Computed values

With r2SCAN molecular dynamics, we obtain for the recoil ejection of W from the surface of surface obtained by adding 14.2 H atoms per nm² to bare W(110) (kick along the outward normal to the W atom, which has 10 W-W and 3 W-H bonds to the surface and lies 1.10 Å below the highest atom, 0.85 nm² cell at 0 K, one trajectory after a recoil of 11.39 eV) a rise of the W (at 170.9 fs) of 3.50 Å, a rise of the W (at 227.29 fs) of 4.00 Å and a rise of the W (at 296.69 fs) of 4.50 Å.